Calculated properties

- TaB2 (P6/mmm), interstitial Cl, under 1 bar of Cl2, if no compound forms: PBEsol on rescaled r2SCAN geometries (remark: not checked against measurements; the real crystal is probably full of vacancies, unlike this ideal one; the small cell strains the interstitial, raising its energy) common logarithm of the equilibrium Cl-to-host atom ratio in solid solution at 100 °C -153.8, common logarithm of the equilibrium Cl-to-host atom ratio in solid solution at 400 °C -87.6, common logarithm of the equilibrium Cl-to-host atom ratio in solid solution at 800 °C -56.8
- tetragonal WSi2 (I4/mmm), interstitial Cl atom, P_Cl2 = 1 bar, solid solution only, compounds not considered: r2SCAN+rVV10 on rescaled r2SCAN geometries (remark: not checked against measurements) common logarithm of the equilibrium Cl-to-host atom ratio in solid solution at 100 °C -123.8, common logarithm of the equilibrium Cl-to-host atom ratio in solid solution at 400 °C -70.8, common logarithm of the equilibrium Cl-to-host atom ratio in solid solution at 800 °C -46.2